Simulation summary

Compound, Symmetry, System, Functional, Result
Hf2ZrTiN4, P4/mmm, "B substituting for N (next to 4 Hf and 2 Zr), 1 in 16", hybrid DFT (HSE06), substitution energy 2.3 eV
Ir4 Ru1, I4/m, "(110) slab, 4.3 Å thick film", optB88-vdW, electron work function 5.2 eV